Calculated properties

BN (space group P-6m2), sheet, 1 layer by SevenNet-0 (machine-learned potential) (remark: doubtful: it includes the strain energy of another functional's geometry) => formation energy from the elements -1.33 eV/atom
hexagonal Co2 Fe1 (11$\bar{2}$0) surface (space group P$\bar{6}$m2), film thickness 4.9 Å by PBEsol => density of states within about 0.2 eV of the Fermi energy 1.043 states/eV per atom, electron spin polarization in an energy window around E$_F$ -70.02 %, highest spin magnetic moment among all atomic sites 2.842 Bohr magnetons
fluorite-type SrF$_2$ (111) surface, film thickness 10.0 Å by PBE0@PBE => conduction band minimum below the vacuum level 0.72 eV
CoNiSi (space group Pmn21), (100) surface, 5.5 Å film by r2SCAN (remark: doubtful: it includes the strain energy of another functional's geometry) => surface energy γ 2.55 J/m²
tetragonal ordered PbS$_{0.5}$Se$_{0.5}$ (space group P4/nmm) by LAK => V/N 29.7 A^3/atom
orthorhombic Ge1 Pd1 Pt1 Si1 (space group Pmn2$_1$) by MACE-MPA-0 (machine-learned potential) => V/N 15.8 A^3/atom
Pt2Ga3 (space group P-3m1), (0001) surface, 5.2 Å film by PBE (remark: doubtful: it includes the strain energy of another functional's geometry) => surface energy γ 0.90 J/m²
trigonal As2 Ga3 Sb1 (11$\bar{2}$0) surface (space group P3m1), film thickness 8.4 Å by HSEsol => IP 5.23 eV
hexagonal Cu1 Ti1 (11$\bar{2}$0) surface (space group P$\bar{6}$m2), film thickness 5.3 Å by PBEsol => electron work function 3.35 eV
orthorhombic Cu1 Ga1 S2 (100) surface (space group Pmn2$_1$), film thickness 7.5 Å by PBE => conduction band minimum below the vacuum level 4.13 eV
Si2 Ti1, (001) surface slab, thickness of about 7 Å, with substitution of the outermost Si by Mo by PBEsol => density of states within about 0.2 eV of the Fermi energy 0.743 states/eV per atom
orthorhombic C1 Ge1 Si2 (100) surface (space group Pmn2$_1$), film thickness 5.0 Å by MACE-MPA-0 (machine-learned potential) => surface energy γ 0.99 J/m²
monoclinic Co1 Na2 O4 Ru1 (010) surface (space group C2/m), film thickness 6.1 Å by PBEsol (remark: doubtful: it includes the strain energy of another functional's geometry) => surface energy γ 1.38 J/m²
K6Au2Si5Ge3 (space group Pm) by optB88-vdW => hole effective mass (harmonic mean over directions) 0.704 m₀
monoclinic As2 Nb1 (110) surface (space group C2/m), film thickness 12.4 Å by PBEsol => average distance from each atom to its closest neighbor 2.587 angstrom, slab thickness between the outermost nuclei 11.51 angstrom, minimum interatomic distance 2.443 angstrom
tetragonal Fe1 Ni3 (100) surface (space group I4/mmm), film thickness 7.1 Å by PBE => electron work function 4.66 eV